Computed values

| compound | system | theory | remark | lower limit of log10 of the uptake rate on Mo(110) over that on AlN (250 °C) | lower limit of log10 of the uptake rate on Mo(110) over that on AlN (400 °C) | lower limit of log10 of the uptake rate on Mo(110) over that on AlN (550 °C) | upper limit of log10 of the uptake rate on Mo(110) over that on AlN (250 °C) | upper limit of log10 of the uptake rate on Mo(110) over that on AlN (400 °C) | upper limit of log10 of the uptake rate on Mo(110) over that on AlN (550 °C) |
|---|---|---|---|---|---|---|---|---|---|
| bare Mo(110) versus AlN(0001), with NH2 on three in four of the top Al atoms and NH3 on the rest | initial uptake of MoO2Cl2 after the inhibitor aniline (100 Pa; a layer with a one-molecule gap in each cell wherever it stays), precursor at 10 Pa | transition-state theory on optB88-vdW//r2SCAN+rVV10 (no better than guessing on published processes) | r2SCAN+rVV10 missed its lab check on sticking probabilities; first steps on ideal surfaces, not a film's selectivity; the limits are for a further step that takes 1 s or no time; this approach missed its lab check on selectivity; uptake on AlN is rough; uptake on Mo(110) may be too high | 3.0 | 3.7 | 4.0 | 6.0 | 5.9 | 5.9 |